Task: estimate the DD-PBE0 on HSE06 geometries result for a Co_La center in A-La₂O₃ (charge 0, spin 2, about Cs symmetry, nucleus: La with 7 O at 2.37 to 2.83 Å, 3.95 Å from the atom with the most spin, mean of 2 alike) (remark: hardly checked against measurements for such a metal; the isotropic part lacks core polarization).
Answer: ¹³⁹La isotropic hyperfine coupling constant 4.19 MHz and axial component T of the ¹³⁹La A-tensor (A∥ = a_iso + 2T) 0.68 MHz